Simulation summary

When NbTi3Si8 [Pmm2] (-1% uniaxial strain along [100]) is calculated with PET-OMat-S (machine-learned potential), the energy relative to the unstrained cell is 0.907 meV/atom and the uniaxial stress, positive in tension is -1.978 GPa.

When MgCr2O4 [I4_1/amd] ((001) in-plane biaxial strain of +1%) is calculated with rigid-ion Morse (force field) (remark: doubtful), the energy relative to the unstrained cell is 1.406 meV/atom and the mean in-plane stress, positive in tension is 2.108 GPa.

When anatase TiO2 [I41/amd] (+4.5% shear strain between [110] and [001]) is calculated with Buckingham (force field), the energy relative to the unstrained cell is 1.839 meV/atom and the shear stress is 1.178 GPa.

When WP2 [C2/m] (+4.5% shear strain between [010] and [001]) is calculated with MACE-MPA-0 (machine-learned potential), the energy relative to the unstrained cell is 9.632 meV/atom and the shear stress is 4.581 GPa.

When LuFe6Ge3Si3 [P-6m2] (under uniaxial strain of +1.6% in the [0001] direction) is calculated with SevenNet-l3i5 (machine-learned potential), the energy relative to the unstrained cell is 3.508 meV/atom and the uniaxial stress, positive in tension is 5.268 GPa.

When CoPtCu [P3m1] (+1.6% biaxial strain parallel to (0001), zero out-of-plane strain) is calculated with MACE-MPA-0 (machine-learned potential), the energy relative to the unstrained cell is 9.095 meV/atom and the mean in-plane stress, positive in tension is 6.592 GPa.

We ran DFT (PBEsol) on Ba3ZrRu2O9 [P6_3/mmc] (-3.6% biaxial strain parallel to (0001), zero out-of-plane strain) (remark: doubtful) and found that its energy relative to the unstrained cell is 41.38 meV/atom.

We ran r2SCAN meta-GGA on Hf3Zr2O10 [I4/mmm] (+1.5% biaxial strain in the (001) plane) and found that its energy relative to the unstrained cell is 9.272 meV/atom and its mean in-plane stress, positive in tension is 9.439 GPa.

We ran MACE-MPA-0+D3(BJ) (machine-learned potential) on LuScTa2Se8 [Cm] (+3% biaxial strain parallel to (010), zero out-of-plane strain) and found that its energy relative to the unstrained cell is 7.970 meV/atom and its mean in-plane stress, positive in tension is 1.712 GPa.

We ran Vashishta (force field) on SiO2 [C2/c] (-2.25% biaxial strain parallel to (001), zero out-of-plane strain) and found that its energy relative to the unstrained cell is 3.415 meV/atom and its mean in-plane stress, positive in tension is -1.770 GPa.

When Cd2ZnCl6 [C2/m] ((010) in-plane biaxial strain of +1.6%) is calculated with DFT-LDA, the energy relative to the unstrained cell is 1.944 meV/atom and the mean in-plane stress, positive in tension is 0.864 GPa.

When θ-Al2O3 [C2/m] (+2% biaxial strain in the (001) plane) is calculated with DFT (PBE) (remark: doubtful), the energy relative to the unstrained cell is 9.037 meV/atom.

We ran PET-OMat-S (machine-learned potential) on MoPdGe [P-62m] ((10-10) in-plane biaxial strain of -1.5%) and found that its energy relative to the unstrained cell is 5.057 meV/atom and its mean in-plane stress, positive in tension is -3.528 GPa.

We ran r2SCAN meta-GGA on TiV4Si3 [I4/mcm] ((001) in-plane biaxial strain of +1.5%) and found that its energy relative to the unstrained cell is 7.468 meV/atom and its mean in-plane stress, positive in tension is 6.166 GPa.

When MgAlCH [P4/mmm] (+1.5% uniaxial strain along [110], other dimensions held) is calculated with SevenNet-0 (machine-learned potential) (remark: doubtful: it relaxed to a cell whose proportions differ from the given one's by over 8%), the energy relative to the unstrained cell is 2.268 meV/atom and the uniaxial stress, positive in tension is 4.906 GPa.

When CuBiO2 [Immm] (-2.25% biaxial strain in the (010) plane) is calculated with vdW-DF-C09, the energy relative to the unstrained cell is 9.966 meV/atom and the mean in-plane stress, positive in tension is -4.415 GPa.